DFT results

lanthanum aluminum germanide [I41md, tetragonal], (110) facet, t_film = 7.7 Å
functional: DFT-LDA
remark: doubtful: it includes the strain energy of another functional's geometry
surface energy σ: 1.19 J m⁻²